4H-SiC, Si-site Al next to a Si-on-C antisite, 4H polytype, charge 0, spin 1/2, on the quasi-cubic site of C and the quasi-cubic site of Si, about C3v symmetry, nucleus: C with 4 Si at 1.87 to 1.89 Å, 5.86 Å from the atom with the most spin, mean of 6 alike / PBEsol on HSE06 geometries / isotropic ¹³C hyperfine coupling constant: 2.05 MHz / b(¹³C) (where A∥ = a + 2b): 0.63 MHz / Voronoi atomic spin population ρ: 0.006 electrons
amorphous oxide of In and Zn in the atomic ratio 1:5, Zn atom (bonded to 4 O; 3.83 Å from the defect) at an O vacancy (charge +2; the missing O was bonded to 2 In and 2 Zn; nearest metals Zn at 2.0 Å, In at 2.4 Å, Zn at 2.6 Å, In at 2.9 Å and Zn at 3.3 Å) / r²SCAN (remark: such values missed their lab check; a learned potential made the glass) / ⁶⁷Zn quadrupolar coupling constant C_Q: 20.5 MHz / asymmetry ηQ of the quadrupole coupling tensor: 0.70